Calculated properties

dissociative attachment of a free electron to MoOCl4 (gas phase, products MoOCl3⁻ and Cl); CCSD(T)//ωB97X-D3(BJ) (remark: not checked against measurements; some of this molecule's thresholds have a large triples correction); thermochemical threshold energy at 0 K: -1.05 eV
gas-phase dipolar dissociation e⁻ + Ir(C2H4)(CO) → Ir(C2H4)⁻ + CO⁺ + e⁻; r2SCAN-D4//ωB97X-D3(BJ) (remark: not checked against measurements; a ground state's spin is unsure); thermochemical threshold energy at 0 K: 15.78 eV
the gas-phase ion-pair formation e⁻ + NHF2 → NF2⁺ + H⁻ + e⁻; PBE0-D3(BJ)//ωB97X-D3(BJ) (remark: not checked against measurements); thermochemical threshold energy at 0 K: 14.03 eV
gas-phase dissociative ionization e⁻ + Al(EtCp)Me2 → Al(EtCp)Me⁺ + CH3 + 2 e⁻; ωB97M-V//ωB97X-D3(BJ) (remark: not checked against measurements); thermochemical threshold energy at 0 K: 8.17 eV
gas-phase dissociative electron attachment e⁻ + AlCl(NHtBu) → AlCl⁻ + NHtBu; B2GP-PLYP-D3(BJ)//ωB97X-D3(BJ) (remark: not checked against measurements); thermochemical threshold energy at 0 K: 2.19 eV
gas-phase ion-pair formation e⁻ + Hf(NMe2)(OH)2 → Hf(OH)2⁺ + NMe2⁻ + e⁻; r2SCAN-D4//ωB97X-D3(BJ) (remark: not checked against measurements); thermochemical threshold energy at 0 K: 9.83 eV
InCl3⁺ + InCl3 + 2e⁻ product channel of electron collisions with (InCl3)2 in the gas phase; r2SCAN-D4//ωB97X-D3(BJ) (remark: not checked against measurements); thermochemical threshold energy at 0 K: 12.09 eV
the gas-phase dissociative ionization e⁻ + RuBr2(CO)3 → RuBr2(CO)2 + CO⁺ + 2 e⁻; B2GP-PLYP-D3(BJ)//ωB97X-D3(BJ) (remark: not checked against measurements); thermochemical threshold energy at 0 K: 15.44 eV
the gas-phase dissociative electron attachment e⁻ + ZnMe(iBu) → Zn(iBu)⁻ + CH3; B2GP-PLYP-D3(BJ)//ωB97X-D3(BJ) (remark: not checked against measurements); thermochemical threshold energy at 0 K: 2.30 eV
the gas-phase dissociative electron attachment e⁻ + dmbd → CH3CCH2⁻ + CH3CCH2, parent molecule: 2,3-dimethyl-1,3-butadiene; ωB97M-V//ωB97X-D3(BJ) (remark: not checked against measurements); thermochemical threshold energy at 0 K: 3.97 eV
OH⁻ + V DEA channel of gaseous V(OH); B2GP-PLYP-D3(BJ)//ωB97X-D3(BJ) (remark: not checked against measurements; a ground state's spin is unsure); thermochemical threshold energy at 0 K: 2.51 eV
electron-impact ion-pair formation from gas-phase VOBr giving VBr⁺ and O⁻; PBE0-D3(BJ)//ωB97X-D3(BJ) (remark: not checked against measurements); thermochemical threshold energy at 0 K: 12.28 eV
the gas-phase ion-pair formation e⁻ + Os(OH)2 → Os(OH)⁺ + OH⁻ + e⁻; B2GP-PLYP-D3(BJ)//ωB97X-D3(BJ) (remark: not checked against measurements; a ground state's spin is unsure); thermochemical threshold energy at 0 K: 10.95 eV
dissociation of an isolated NiHI molecule into NiH and I⁻ upon capture of a free electron; ωB97M-V//ωB97X-D3(BJ) (remark: not checked against measurements); thermochemical threshold energy at 0 K: -0.82 eV
the gas-phase ion-pair formation e⁻ + GeHF2 → GeHF⁺ + F⁻ + e⁻; PBE0-D3(BJ)//ωB97X-D3(BJ) (remark: not checked against measurements); thermochemical threshold energy at 0 K: 10.26 eV
gas-phase dissociative electron attachment e⁻ + Fe(acac) → Fe⁻ + acac, acac: acetylacetonato; ωB97M-V//ωB97X-D3(BJ) (remark: not checked against measurements; a ground state's spin is unsure); thermochemical threshold energy at 0 K: 3.11 eV
the gas-phase ion-pair formation e⁻ + GeOI → GeI⁺ + O⁻ + e⁻; B2GP-PLYP-D3(BJ)//ωB97X-D3(BJ) (remark: not checked against measurements); thermochemical threshold energy at 0 K: 9.83 eV
gas-phase dissociative ionization e⁻ + W(vinyl)F5 → WF5⁺ + C2H3 + 2 e⁻; PBE0-D3(BJ)//ωB97X-D3(BJ) (remark: not checked against measurements); thermochemical threshold energy at 0 K: 11.39 eV
the gas-phase ion-pair formation e⁻ + nacnac → CH3NCCHC(CH3)NCH3⁺ + CH3⁻ + e⁻, parent molecule: the neutral radical of the N,N'-dimethyl-2,4-pentanediiminato ligand; r2SCAN-D4//ωB97X-D3(BJ) (remark: not checked against measurements); thermochemical threshold energy at 0 K: 8.94 eV
gas-phase ion-pair formation e⁻ + PH2(OiPr) → PH2⁻ + OiPr⁺ (rearranged) + e⁻; PBE0-D3(BJ)//ωB97X-D3(BJ) (remark: not checked against measurements); thermochemical threshold energy at 0 K: 7.73 eV
gas-phase dissociative ionization e⁻ + RhCp(CO)(NMe3) → RhCp(CO) + NMe3⁺ + 2 e⁻; B2GP-PLYP-D3(BJ)//ωB97X-D3(BJ) (remark: not checked against measurements; a ground state's spin is unsure); thermochemical threshold energy at 0 K: 9.29 eV
gas-phase ion-pair formation e⁻ + Si2 → Si⁺ + Si⁻ + e⁻, parent molecule: disilicon; r2SCAN-D4//ωB97X-D3(BJ) (remark: not checked against measurements); thermochemical threshold energy at 0 K: 10.12 eV
gas-phase dissociative ionization e⁻ + GaH2(SiMe3) → GaH(SiMe3) + H⁺ + 2 e⁻; B2GP-PLYP-D3(BJ)//ωB97X-D3(BJ) (remark: not checked against measurements); thermochemical threshold energy at 0 K: 16.80 eV
the gas-phase ion-pair formation e⁻ + MoCl(OMe) → MoCl⁻ + OCH3⁺ (rearranged) + e⁻; r2SCAN-D4//ωB97X-D3(BJ) (remark: not checked against measurements; a ground state's spin is unsure); thermochemical threshold energy at 0 K: 9.73 eV